CuLaSrO4 (space group #65) / r2SCAN+rVV10 / average DOS within approximately ±0.4 eV of the Fermi level: 0.257 states/eV per atom
MnFePtCo (space group Pmmm), -0.5% biaxial strain in the (100) plane / PBE / average DOS within approximately ±0.4 eV of the Fermi level: 1.198 states/eV per atom / maximum local spin moment: 2.980 μ_B / E_strain: 0.544 meV per atom / ⟨σ_∥⟩ (tension positive): -1.216 GPa